tetragonal MoRhAl (I4mm, No. 107) by GGA-PBEsol => formation energy -0.5 eV per atom
tetragonal YCuSi (P4/nmm, No. 129) by GGA-PBEsol => formation energy -0.7 eV per atom
tetragonal SrYAl4 (I-4m2, No. 119) by optB88-vdW => formation energy -0.4 eV per atom
tetragonal AuCuGa2Se4 (I-42m, No. 121) by PET-MAD-S 1.6+D3(BJ) (machine-learned potential) => formation energy -0.4 eV per atom
cubic Laves phase CaRh2 by PET-OMat-S (machine-learned potential) => formation energy -0.4 eV per atom
monoclinic Mn2Fe2PdNi (P2/m, No. 10) by HSE => formation energy -0.1 eV per atom
monoclinic Y2C3N6 (C2/m, No. 12) by PET-MAD-S 1.6 (machine-learned potential) => formation energy -1.0 eV per atom
monoclinic Ti2Zr2N3 (C2/m, No. 12) by MACE-MPA-0 (machine-learned potential) => formation energy -1.5 eV per atom
orthorhombic Ba2Ag2In (Immm, No. 71) by DFT-LDA (remark: doubtful: it includes the strain energy of another functional's geometry) => formation energy -0.3 eV per atom
rhombohedral LiYSe2 (R3m, No. 160) by GGA-PBEsol => formation energy -1.7 eV per atom
orthorhombic ZrMoSi2 (Pmc2_1, No. 26) by r²SCAN => formation energy -0.5 eV per atom
orthorhombic Sc3VO4Cl4 (Fmm2, No. 42) by MS1 (remark: doubtful: it includes the strain energy of another functional's geometry) => formation energy -2.9 eV per atom